With LAK + Landauer transport, we obtain for the Σ83 (735)[11-2] symmetric tilt grain boundary in bcc Mo (remark: the same calculation in r2SCAN missed its lab check) an area-normalized resistance of 0.867 fΩ m², a mean probability of electron backscattering at the interface of 49.9 % and a Landauer conductance per unit cross-sectional area of 0.5755 ×10¹⁵ S/m².
Calculations on the rock-salt TiN(001) / bcc W(110) junction (listed from the bottom up, matched at 12:15 surface cells, strained by up to 1.7%, each crystal's close-packed rows turned from the last one's by 8°) with PBEsol + SOC + Landauer transport (remark: the same calculation in r2SCAN missed its lab check on sharp joins of pure metals; an idealized interface) yield an area-normalized resistance of 1.65 fΩ m², a mean electron reflection probability 1 − ⟨T⟩, incident from the bottom TiN lead of 67.8 %, an average probability that an electron coming from the upper W is reflected of 51.1 % and a Landauer conductance per unit cross-sectional area of 0.3593 ×10¹⁵ S/m².
With PBEsol + Landauer transport, we obtain for the [1-10] symmetric tilt grain boundary Σ9(114) in fcc iridium (remark: the same calculation in r2SCAN missed its lab check; a lower structure may exist) an area-normalized resistance of 0.547 fΩ m², a mean probability of electron backscattering at the interface of 53.0 % and a Landauer conductance per unit cross-sectional area of 0.9695 ×10¹⁵ S/m².
Calculations on the bcc W(110) / 12.3 Cl atoms per nm² / bcc W(110) junction (listed from the bottom up, close-packed rows parallel) with r²SCAN + Landauer transport (remark: this method missed its lab check on sharp joins of pure metals; an idealized interface; a lower structure may exist) yield an area-normalized resistance of 119 fΩ m², a mean probability of electron backscattering at the interface of 99.0 % and a Landauer conductance per unit cross-sectional area of 0.008332 ×10¹⁵ S/m².